Simulation summary

According to RPBE//r2SCAN+rVV10, the reaction Si-H* + SiMe3(OMe) → Si-SiMe3* + MeOH (ligand exchange on a hydrogen-ended surface) on Si(100)-(2×1), with one H on each dimer atom (1.18 nm² cell) (remark: not checked against measurements) has an activation barrier (from the adsorbed state) of 2.21 eV, a transition-state energy (relative to the separated reactants) of 2.51 eV, a reverse barrier (from the adsorbed products) of 1.30 eV and an overall barrier (largest rise from any state to a later one, desorption included) of 2.51 eV.
At the ωB97M-V//r2SCAN+rVV10 level, the etch step (*O)2SiF2 + HCl(g) → (*O)SiClF2 + *OH (HCl breaking the Si-O back bond; once the site has reacted with 1 HF) on hydroxylated low-cristobalite SiO₂(101) with 4.9 non-geminal silanols per nm² (1.63 nm² slab cell) (remark: r2SCAN+rVV10 missed its lab check on barriers) shows an activation barrier (from the adsorbed state) of 1.71 eV, a transition-state energy (relative to the separated reactants) of 1.26 eV and a reverse barrier of 1.05 eV.